First-principles data

According to LC-ωPBE, K2CdSiS4 (I-42m) has a calculated bandgap energy of 7.76 eV.

According to AM05, Ni5GaP (P4/mmm) ((100) biaxial strain, ε_∥ = +1.6%, ε_⊥ = 0) has a calculated bandgap energy of 0.00 eV.

At the HSE06 level, Ti3MoCo2Cu2 (P4mm) shows a calculated bandgap energy of 0.00 eV.

According to WC, MoAl5 (R-3c) has a calculated bandgap energy of 0.00 eV.

At the HSE06 level, TaPd2Cu (P4/mmm) (keeping the TaAu2Cu lattice) shows a calculated bandgap energy of 0.00 eV.

In the lab, unstrained Ni3Si (Pm-3m) shows a band gap of 0 eV (metallic, no gap). According to LDA, Ni3Si (Fm-3m) (on the lattice of Mn3Si) has a calculated bandgap energy of 0.00 eV.

In experiments on HgO (Pnma), the band gap is 2.21 eV (300 K). At the DSH level, HgO (P3221) shows a calculated bandgap energy of 3.25 eV.

According to LDA, GeTi2C2Sn (I-4m2) has a calculated bandgap energy of 0.00 eV.

According to PBEsol+DMFT, Rh3PtCu4 (P2/m) has a calculated bandgap energy of 0.00 eV.

According to PBEsol, CaMn2NP (Cmcm) has a calculated bandgap energy of 0.00 eV.

At the HISS level, CF3I (Cmce) (at 1.5 GPa) shows a calculated bandgap energy of 4.88 eV.

According to HSE06, Ag2SiSe3 (Cc) (external pressure of 3 GPa) has a calculated bandgap energy of 2.11 eV.

According to TM, SnTiVN4 (Cmc21) has a calculated bandgap energy of 0.00 eV.

At the HSE06 level, Sr5Ge3O8 (I4mm) shows a calculated bandgap energy of 2.38 eV.

According to HSE06, cadmium metaborate (I4/m) has a calculated bandgap energy of 4.31 eV.

According to HSE06, MgScPdNi (F-43m) has a calculated bandgap energy of 0.00 eV.

At the HSE06 level, CaAlCl5 (C2/c) shows a calculated bandgap energy of 5.37 eV.

At the r2SCAN+D3(BJ) level, W3TaS2Se4Te2 (P3m1) (P3m1 ordering, 4% unlike pairs) shows a calculated bandgap energy of 0.00 eV.

At the r2SCAN+rVV10 level, TaSn3S7Te (P3m1) shows a calculated bandgap energy of 0.00 eV.

According to HSE03+SOC, MgPd4O8 (R-3m) (shear strain of +3.6% between the [11-20] and [1-100] directions) (remark: doubtful) has a calculated bandgap energy of 0.64 eV.

According to rev-vdW-DF2, GeI3 (R-3) (biaxially strained by +3% in the (10-10) plane) has a calculated bandgap energy of 1.57 eV.

Experiment gives Au3Cu (ordered L1_2, Pm-3m) a band gap of 0 eV (metallic, no gap). According to HSE06, Au3Cu (Imm2) has a calculated bandgap energy of 0.00 eV.

According to revPBE0, As3N5 (C2/c) (keeping the P3N5 lattice) has a calculated bandgap energy of 5.10 eV.

According to HSE06, Pb2Sn6Se7S (Cm) has a calculated bandgap energy of 0.88 eV.